Calculated properties

crystal; case; theory; remark; s-channel spin population in the atom's projector augmented-wave sphere [electrons]; p-orbital spin population in the atom's PAW sphere [electrons]; d spin density integrated over the atom's PAW sphere [electrons]
amorphous InGaZnO4 with a low mass density of 4.75 g cm⁻³; "In atom (neighbours O at 2.12, 2.12, 2.16, 2.20 and 2.20 Å; nearest metal Zn at 2.98 Å; 5.64 Å from the defect) at an O vacancy holding one H (charge 0; as H on metal; the missing O was bonded to 2 Ga and 1 Zn; nearest metals Zn at 1.7 Å, Ga at 1.7 Å, Ga at 2.7 Å, Ga at 3.6 Å and In at 3.8 Å)"; HSE06 on r²SCAN geometries; "a learned potential made the glass; it may ionize in a larger cell; this form is never the stable one in HSE06"; 0.017; 0.011; 0.006